Calculated properties

| Compound | System | Theory | Remark | Principal component of A(¹⁴N) with the smallest absolute value [MHz] | Principal component of A(¹⁴N) with the second-largest magnitude [MHz] | A(¹⁴N) principal value (largest in magnitude) [MHz] | Core contribution to A_iso(¹⁴N) [MHz] |
|---|---|---|---|---|---|---|---|
| sinoite (Si2N2O) | N monovacancy neighboring a Si monovacancy (V_N–V_Si), charge +1, spin 1, about C1 symmetry, nucleus: N with 1 N at 1.40 Å and 2 Si at 1.87 to 1.93 Å, 3.67 Å from the atom with the most spin | HSE06 | - | -0.90 | -1.27 | 31.8 | -10.8 |
| beta-Si3N4 | C interstitial (C_i), charge 0, spin 1, about Cs symmetry, nucleus: N with 3 Si at 1.72 to 1.74 Å, 4.03 Å from the atom with the most spin, mean of 2 alike | HSE06 | - | 0.73 | 0.78 | 2.08 | -0.34 |
| AlN | Si on the N site (Si_N), charge +1, spin 1, about Cs symmetry, nucleus: N with 4 Al at 1.86 to 1.90 Å, 3.04 Å from the atom with the most spin, mean of 2 alike | HSE06 | - | 5.84 | 5.90 | 12.6 | -2.06 |
| GaN | Ga monovacancy neighboring the H interstitial (V_Ga–H_i), charge +1, spin 3/2, about Cs symmetry, nucleus: N with 3 Ga at 1.94 to 1.95 Å, with the most spin, mean of 3 alike | HSE06 | a state with opposed spins is lower; the ground state is unsure | -2.14 | -2.21 | 36.5 | -13.1 |